{"compound": "cubic tungsten mononitride (WN)", "space_group": "Pm-3m, no. 221", "system": "ε_biax = -1% in the (001) plane", "method": "LDA", "mean density of states in a window of roughly ±0.2 eV centred on EF [states/eV per atom]": 0.290, "total energy per atom referenced to zero strain [meV per atom]": 7.654, "mean biaxial stress (tension positive) [GPa]": -10.79}
{"compound": "tetragonal CsN2", "space_group": "I4/mmm, no. 139", "method": "GGA-PBEsol", "mean density of states in a window of roughly ±0.2 eV centred on EF [states/eV per atom]": 0.630, "average vF [10⁵ m/s]": 3.903, "polarization-averaged intraband plasma energy [eV]": 3.463, "free-carrier plasma energy in the ab plane [eV]": 2.992, "intraband plasma frequency ωp (E ∥ c) [eV]": 4.252, "(ρλ)_avg over directions [10⁻¹⁶ Ω m²]": 18.33}
{"compound": "tetragonal ordered Sn0.3Si0.7", "space_group": "I-4m2, no. 119", "system": "ε_biax = -0.5% in the (001) plane", "method": "HSE12s", "mean density of states in a window of roughly ±0.2 eV centred on EF [states/eV per atom]": 0.081, "total energy per atom referenced to zero strain [meV per atom]": 0.546, "mean biaxial stress (tension positive) [GPa]": -0.725}
{"compound": "TiAl3-type Pd3In", "space_group": "I4/mmm", "system": "+2.25% uniaxial strain along [110], other dimensions held", "method": "GGA-PBEsol", "mean density of states in a window of roughly ±0.2 eV centred on EF [states/eV per atom]": 0.430, "average vF [10⁵ m/s]": 6.108, "total energy per atom referenced to zero strain [meV per atom]": 5.414, "uniaxial stress (tension positive) [GPa]": 4.776}
{"compound": "tetragonal Hf4CoP", "space_group": "I422, no. 97", "method": "GGA-PBEsol", "mean density of states in a window of roughly ±0.2 eV centred on EF [states/eV per atom]": 0.888, "modulus of rigidity (Hill average) [GPa]": 56.25, "Young's modulus (Voigt–Reuss–Hill average) [GPa]": 150.1, "elastic stiffness constant C11 [GPa]": 234.4, "elastic stiffness constant C12 [GPa]": 136.1, "elastic stiffness constant C13 [GPa]": 105.9}
{"compound": "hexagonal Cu7Al", "space_group": "P-6m2, no. 187", "system": "using the Zn7Al cell parameters", "method": "WC", "mean density of states in a window of roughly ±0.2 eV centred on EF [states/eV per atom]": 0.309}
{"compound": "orthorhombic Zr3C", "space_group": "Immm, no. 71", "system": "using the Ti3C cell parameters", "method": "r²SCAN+rVV10", "mean density of states in a window of roughly ±0.2 eV centred on EF [states/eV per atom]": 0.767, "average vF [10⁵ m/s]": 3.827}
{"compound": "monoclinic Ba2MgIn3", "space_group": "Cm, no. 8", "system": "at p = 0.5 GPa", "method": "rev-vdW-DF2", "mean density of states in a window of roughly ±0.2 eV centred on EF [states/eV per atom]": 0.526}
{"compound": "cubic IrPd3", "space_group": "Pm-3m, no. 221", "method": "r²SCAN", "mean density of states in a window of roughly ±0.2 eV centred on EF [states/eV per atom]": 1.372, "average vF [10⁵ m/s]": 3.672, "polarization-averaged intraband plasma energy [eV]": 7.853, "(ρλ)_avg over directions [10⁻¹⁶ Ω m²]": 4.671}
{"compound": "TaGa", "space_group": "Cmmm", "method": "OFR2", "remark": "doubtful", "mean density of states in a window of roughly ±0.2 eV centred on EF [states/eV per atom]": 0.362}
{"compound": "HfZrCo4", "space_group": "F-43m", "method": "WC", "mean density of states in a window of roughly ±0.2 eV centred on EF [states/eV per atom]": 1.308}
{"compound": "trigonal BaSrCu2Si2", "space_group": "P-3m1, no. 164", "method": "LDA", "mean density of states in a window of roughly ±0.2 eV centred on EF [states/eV per atom]": 0.684}
{"compound": "tetragonal LaGd2In3", "space_group": "P4/mmm, no. 123", "method": "LDA", "mean density of states in a window of roughly ±0.2 eV centred on EF [states/eV per atom]": 0.887, "electron spin polarization in an energy window around EF [%]": -10.22, "largest single-site spin moment (m_max) [μB]": 7.066}
{"compound": "tetragonal YTi2N3", "space_group": "I4/mmm, no. 139", "system": "at p = 4.5 GPa", "method": "rMS-RPBEl", "mean density of states in a window of roughly ±0.2 eV centred on EF [states/eV per atom]": 0.391}
{"compound": "hexagonal YIr", "space_group": "P63/mmc, no. 194", "system": "using the LaIr cell parameters", "method": "PBEsol+U", "remark": "doubtful", "mean density of states in a window of roughly ±0.2 eV centred on EF [states/eV per atom]": 0.959}
{"compound": "tetragonal Ti3RuAg4", "space_group": "P4/mmm, no. 123", "system": "using the Ti3RuPd4 cell parameters", "method": "AM05", "mean density of states in a window of roughly ±0.2 eV centred on EF [states/eV per atom]": 0.766, "electron spin polarization in an energy window around EF [%]": -1.08, "largest single-site spin moment (m_max) [μB]": 0.380}